Simulation summary

## methylated amorphous SiO2 (a model of SiOCH), with 2.8 Si-CH3 and 1.4 OH per nm², (tert-butyl)(dimethylamino)dimethylsilane adsorbed, 1.45 nm² cell, gas at 10 Pa
transition-state theory on ωB97M-V//r²SCAN+rVV10 results
remark: not checked against measurements; one patch of a glass that a learned potential made; the slab may have a lower form
log10 θeq of the intact molecule at 250 °C, neglecting reactions: -7.6

## dissociative electron ionisation of an isolated WO2I2 molecule giving neutral WO2I, I⁺ and 2 outgoing electrons
r²SCAN-D4//ωB97X-D3(BJ) results
remark: not checked against measurements; includes a large, rough spin-orbit shift
Eth (thermochemical, 0 K): 13.72 eV

## additional ruthenium atom in the amorphous Y2Si2O7 matrix, net charge 0, mean of per-cell minimum-energy sites
PBEsol on r²SCAN geometries results
remark: not checked against measurements; a learned potential made the glass
solution energy with bulk ruthenium as the reference state: 3.86 eV
solution energy (atomic Ru reference): -3.91 eV

## (0001) face of ruthenium with 25% of its hcp hollows filled by oxygen in a 2×2 superstructure, N atom (bonded to 2 C and Hf; one of 2 alike) of intact adsorbed HfCp(NMe2)3, coverage = 0.99/nm2
RPBE ΔSCF on r²SCAN+rVV10 geometries results
remark: its lab check passed, but had no case like this; the hole is probably overscreened in this small cell
binding energy Eb of the nitrogen 1s level with respect to the Fermi energy after calibration to one experimental line: 397.74 eV

## amorphous multicomponent oxide with In, Ga and Zn cations in a mole ratio of 1:2:1, Ga atom (bonded to 4 O; 3.29 Å from the defect) at interstitial H (charge -1; as H on metal; nearest metals Zn at 1.7 Å, Ga at 1.9 Å, Ga at 2.5 Å, Ga at 2.8 Å and Zn at 3.1 Å)
r²SCAN results
remark: not checked against measurements; a learned potential made the glass; usually not the lowest form at this charge; includes a lasting rearrangement of the glass; without the cell's charged background, about 0.2 eV higher per unit of positive charge; with the core hole its sign may differ
Ga 1s binding energy shift in the initial-state approximation, relative to the Ga mean in the pristine film: -0.09 eV
initial-state gallium 1s core-electron binding energy minus that of the same atom without the defect: 0.04 eV

## pristine (101) facet of anatase TiO2, reaction Ti* + 4 HCOOH(g) → Ti vacancy holding 4 H + Ti(HCOO)4(g) at a top Ti atom (originally bonded to 5 O), 1.55 nm^2 surface supercell
ωB97M-V//r²SCAN+rVV10 results
remark: r2SCAN+rVV10 missed its lab check on which materials etch; the last uptake includes an O atom's return to its site
overall reaction energy per atom removed: -0.54 eV

## substitution of Si by As at the coherent interface formed by C54 TiSi2(001) and the O-terminated (0001) surface of α-quartz SiO2, substituting for Si 1.5 Å from the interface plane, one solute atom per 0.59 nm², matched at 1:1 surface cells, rotated by 0.1°, SiO2 strained by -2.9% and -3.4%, with a the shortest axis and c the longest
r²SCAN results
remark: not checked against measurements; an idealized interface, with no sites tried inside the SiO2
impurity segregation energy with respect to a substitutional lattice site in bulk TiSi2 (negative if bound): -0.23 eV

## gaseous Ru(CO)3(CNMe)⁺, doublet, cation of: tricarbonyl(methyl isocyanide)ruthenium
ωB97X-D3(BJ) results
shortest central atom–ligand distance d(Ru–C): 1.971 Å
maximum centre-to-ligand Ru–C distance: 2.055 Å
C-Ru-C bond angle (min.): 89 deg
θ_max(C–Ru–C): 180 deg

## Ta(NH)F* → TaNF* + H* on the N-terminated ε-TaN(10-11) surface
harmonic transition-state theory on optB88-vdW//rev-vdW-DF2 results
remark: the same calculation in rev-vdW-DF2 missed its lab check on barriers
log10(kf/s⁻¹) at 200 °C: 5.6
log10(kf/s⁻¹) at 300 °C: 6.9
log10(kf/s⁻¹) at 400 °C: 7.8
log10 of the reverse reaction rate per site in s⁻¹ at unit coverages and 300 °C: 0.0

## InGaZnO4 quenched into the amorphous state at 3 K ps⁻¹, O atom (bonded to 3 In and 1 Zn; 3.02 Å from the defect) at interstitial H (charge -1; as H on metal; nearest metals In at 1.9 Å, In at 2.0 Å, Ga at 2.7 Å, Ga at 2.8 Å and Zn at 3.0 Å)
LAK on r²SCAN geometries results
remark: such values missed their lab check; a learned potential made the glass; usually not the lowest form at this charge
NQCC C_Q for ¹⁷O: -1.09 MHz

## InGaZnO4 (space group R3m) doped with 1.4×10²¹ cm⁻³ Al on 11.1% of the Zn sites, crystal with separate Ga and Zn layers, neutral dopants in a periodic supercell, undoped r2SCAN lattice parameters, without SOC
HSE06 on r²SCAN geometries results
remark: not checked against measurements
electron–dopant scattering potential (rms matrix element × cell volume) for states 0.73 Å⁻¹ apart and 1.51 eV from the band edge: 7 eV Å³

## gas-phase reaction [ZnMe(OtBu)]2 → 2 ZnMe(OtBu)
a collision-limit estimate on ωB97M(2)//PBE0-D3(BJ) results
remark: not checked against measurements
maximum possible log10 k∞ at 200 °C, k∞ in s⁻¹: 1.9
maximum possible log10 k∞ at 300 °C, k∞ in s⁻¹: 5.0
maximum possible log10 k∞ at 400 °C, k∞ in s⁻¹: 7.2